{"compound": "surface reaction hfac(ads) + H2O(ads) → Hhfac(ads) + OH(ads) on Ir(211)", "system": "Hhfac: hexafluoroacetylacetone (enol), hfac: hexafluoroacetylacetonate", "method": "harmonic transition-state theory on optB88-vdW//rev-vdW-DF2", "remark": "the same calculation in rev-vdW-DF2 missed its lab check on barriers", "lg(k_f/s⁻¹) at 200 °C, site-normalised, unit coverages": 10.0, "lg(k_f/s⁻¹) at 300 °C, site-normalised, unit coverages": 10.1, "lg(k_f/s⁻¹) at 400 °C, site-normalised, unit coverages": 10.2, "log10 of the reverse rate coefficient in s⁻¹ per surface site at 300 °C, for unit coverages of the reacting species": 9.2}
{"compound": "CH2C(C)C(C)CHO* dissociation to CH2C(C)C(C)CO* + H* at the (0001) surface of ruthenium", "method": "harmonic transition-state theory on optB88-vdW//rev-vdW-DF2", "remark": "the same calculation in rev-vdW-DF2 missed its lab check on barriers", "log10(k_f/s⁻¹) at 200 °C": 6.9, "log10(k_f/s⁻¹) at 300 °C": 8.1, "log10(k_f/s⁻¹) at 400 °C": 9.0, "log10 of the reverse rate coefficient in s⁻¹ per surface site at 300 °C, for unit coverages of the reacting species": 8.0}
{"compound": "tetragonal (P42/nmc) ZrO2 with uncompensated O vacancies on 3.12% of the O sites", "system": "constrained to polar-phase (111) (ε_biaxial = 0%), own most stable orientation, Zr32O62 per cell", "method": "r²SCAN+rVV10", "effective coordination number of Zr": 6.5, "average length of bonds to Zr [Å]": 2.154, "effective coordination number of O": 3.3, "average length of bonds to O [Å]": 2.154}
{"compound": "Hf0.5Zr0.5O2:C (12.5 cat%) in the monoclinic P21/c phase", "system": "fully relaxed Hf14Zr14C4O64 supercell, one special quasi-random structure", "method": "r²SCAN+rVV10", "average clamped static dielectric constant": 15.7, "minimum principal static dielectric constant (clamped, constant strain)": 14.6, "intermediate principal clamped static permittivity ε^S": 15.6, "greatest principal value of the static relative permittivity tensor at zero strain change": 16.9}